Ge4S2SeTe (Pm), +2% biaxial strain in the (001) plane, other dimensions held | rev-vdW-DF2 | E$_{strained}$ − E$_{unstrained}$: 4.904 meV atom⁻¹ | average of the two in-plane principal stresses (tension taken as positive): 1.677 GPa